First-principles data

Formula  Space group  System  Theory  Result
monoclinic Ca2MnSe4Sn  P2/m, #10  neutral oxygen interstitial (O_i), 32 atoms/cell  PBEsol  net spin moment of the cell 18 μB; largest spin moment on one atom 4.315 μB
In2AlN3  P-3m1  (10-10) surface, 8.2 Å film  HSE06  work function 5.08 eV
rhombohedral Co2Cu2Ni  R-3m, #166  (10-11)-oriented surface, 8.5-Å-thick slab  EAM (force field)  surface energy 1.98 J/m²
monoclinic CdHg2STe2  C2, #5  neutral tellurium-site vacancy (VTe), 24 atoms/cell  HSE06  calculated widest gap near the Fermi level 2.078 eV; calculated gap between filled and empty levels 2.078 eV
tetragonal NbRu4Y3  P4/mmm, #123  ruthenium-site cobalt (CoRu) (8-fold site), 1 out of 16  PBEsol  density of states within about 0.4 eV of the Fermi level 0.548 states/eV per atom
ScNi2Zn  P4/mmm  neutral Sc vacancy, 32-atom cell  r2SCAN  mean outward shift of the defect site's first shell of neighbours -0.027 Å; largest shift of a host atom 0.148 Å
tetragonal Al3Co2Pd  P4/mmm, #123  (110)-oriented surface, 5.9-Å-thick slab  GAM  density of states within about 0.2 eV of the Fermi level 0.658 states/eV per atom; spin polarisation near the Fermi level -22.10 %; largest spin moment on one atom 1.056 μB
orthorhombic Cd3MgSe2Te2  Cmm2, #35  tellurium-site bismuth (BiTe), 1 out of 8  r2SCAN  lattice constant a 8.790 Å; lattice constant b 8.993 Å; lattice constant c 6.382 Å; mean distance from the doped site to its 4 nearest neighbours 2.858 Å; change in volume per atom 0.436 %